Calculated properties

Within PBEsol, AsBeCs (P-6m2) is found to have a m_e* of 0.33 m0.

Within r2SCAN+D3(BJ), CuK5O4 (C2/m) is found to have a m_e* of 5.87 m0.

Within r2SCAN, ordered TiNiGe0.5Si0.5 (R3m) is found to have a m_e* of 0.94 m0.

As7BGa5In (R3m) was studied in HISS, where its m_e* equals 0.14 m0.

HgPb5Se3Te3 (P3m1) was studied in revTPSS, where its m_e* equals 0.18 m0.

Within r2SCAN, BiLaNa2Se4 (P2/m) (remark: doubtful) is found to have a m_e* of 0.33 m0.

Within r2SCAN, GaSb2BP4 (Pm) (remark: doubtful) is found to have a m_e* of 0.34 m0.

Within PBEsol, BeAl2Te2Se2 (P1) (remark: doubtful) is found to have a m_e* of 0.42 m0.

ordered Cd0.5Hg0.25Zn0.25Se (Pmm2) was studied in PBEsol+D3(BJ), where its m_e* equals 0.04 m0.

N2OTi2 (Cmc21) was studied in OFR2, where its m_e* equals 0.94 m0.

Within PBEsol, HgI6PdTl2 (C2/m) is found to have a m_e* of 1.03 m0.

AsIn3P2 (Imm2) was studied in r2SCAN, where its m_e* equals 0.05 m0.